compound, system, method, remark, result
SiH(ads) → H(ads) + Si(ads) on Ru(0001) at 11.8 nm⁻² O precoverage, lateral cell area: 1.02 nm², r²SCAN+rVV10//rev-vdW-DF2, not checked against measurements, ΔE_rxn (species adsorbed separately) 0.49 eV
bare Mo(110), "reaction MoCl5 → MoCl4* + Cl* at a full inhibitor layer of acetylacetone (enol) (bound by Hacac → C5H7O2* + ½ H2; 3.3 per nm²), less one molecule per cell,, 1.54 nm² cell", r²SCAN+rVV10, not checked against measurements, "reaction energy with the products still adsorbed, referenced to the separated reactants -3.27 eV"